Calculated properties

crystal	space group	functional	enthalpy of formation [eV per atom]
Ni5In2Si4O16	C2/m	r2SCAN+U	-2.14
K3Mg2B11P14	P21	r2SCAN+rVV10	-0.53
Rb2Nb3Tc3Te6	Pm	DFT-r2SCAN	-0.68
NaMnF4	P2_1/c	DFT-r2SCAN	-2.96
SrCu2PdO4	P4/mmm	DFT-r2SCAN	-1.22
SrPt	Pnma	DFT-r2SCAN	-0.86
CaCO2(BF4)F	C222_1	DFT-r2SCAN	-2.85
As2S	P-1	r2SCAN+rVV10	-0.03
Sr2NiUO6	C2/m	r2SCAN+U	-3.02
NaLiSi2O5	C2221	DFT-r2SCAN	-2.73
K2UTe3	C2/m	DFT-PBE	-0.95
scheelite-type NaBiW2O8	I-4	DFT-HSE06	-1.97